Computed values

compound  symmetry  case  method  remark  result
Mg4ZrTi3O12  P-1  -  rSCAN  doubtful  electron band mass 1.03 m_e
RuAl2  Fddd  -  SevenNet-l3i5 (machine-learned potential)  -  atomic volume 14.1 A^3/atom
Nb9Mo7  Pm-3m  substitutional Pb impurity at the Mo site (site 2 of 3), 1-in-14 replacement  PBEsol  -  substitutional energy 1.40 eV
Ba2Pt4GeSb3  P-4m2  -  r²SCAN  -  electronic density of states near the Fermi level (within about 0.4 eV) 0.474 states/eV per atom
CoSn2  I4/mcm  Ta substituting for Sn, 1 in 16  PBEsol  -  substitutional energy 0.48 eV
CsRbOsO4  I-4  (100) surface, 16.6 Å film  LDA  -  conduction band minimum below the vacuum level 3.52 eV
Hf3CuC  Cmcm  -  HSE06  -  electronic density of states near the Fermi level (within about 0.2 eV) 0.306 states/eV per atom
Bi2O2BrI  P4mm  free-standing 2D crystal, 1 monolayer  r2SCAN+D3(BJ)  doubtful  conduction band minimum below the vacuum level 4.82 eV
Cs2Ni3S4  P6_3/mmc  substitutional Br impurity at the S site (site 1 of 2), 1-in-16 replacement  PBEsol  doubtful: the moment doesn't fit the electron count, so bands are partly filled on this k-mesh  calculated largest energy gap near the Fermi level 0.407 eV; calculated E_gap (HOMO-LUMO) 0.000 eV
Y6TaNbO14  C2/m  neutral missing Y atom (site 3 of 3), supercell of 44 atoms  HSE06  -  average outward displacement of the defect's nearest neighbors 0.208 angstrom; largest atomic shift in the host crystal 0.367 angstrom
Hf2Ti2VSe10  C2/m  sheet, 2 layers  HSE06+D3(BJ)  -  magnetic moment 0.11 Bohr magnetons per atom
Pb6S2TeSe3  C2  -  HSE06  -  calculated energy band gap 0.86 eV